Computed values

r2SCAN ΔSCF gives the nearest metal to an H on metal at interstitial H (charge -1) in amorphous Ga-Zn-O with Ga:Zn = 1:1 (remark: not checked against measurements; a learned potential made the glass; some sites include a lasting rearrangement of the glass; most sites probably have a lower form) a scatter (1σ) of the core-level Ga 2p binding-energy shift (over 9 sites where that is Ga) of 0.20 eV. LAK ΔSCF on r2SCAN geometries predicts that a metal with a share of the trapped electrons at interstitial H (charge -1; with two electrons trapped on metals) in In-Ga-Zn oxide (amorphous, 2:3:1 metal atomic ratio) (remark: not checked against measurements; a learned potential made the glass; some sites may ionize in a larger cell; some sites aren't minima in HSE06; most sites include a lasting rearrangement of the glass; most sites are probably less stable than at charge +1) has a scatter (1σ) of the core-level Ga 2p binding-energy shift (over 20 sites where that is Ga) of 0.28 eV.